r2SCAN run on Ca3Pt3Zn (space group Cmcm, no. 63) finished: mean Ca Bader volume = 14.0 Å^3, mean Pt Bader volume = 30.7 Å^3, mean Zn Bader volume = 17.6 Å^3
r2SCAN+rVV10 run on C15H11CrNO3 (space group P-1, no. 2) finished: occupation n_2p per C atom = 2.7, VBM-referenced center of mass of the occupied C 2p partial DOS = -5.48 eV, occupation n_2p per O atom = 4.5, VBM-referenced center of mass of the occupied O 2p partial DOS = -6.10 eV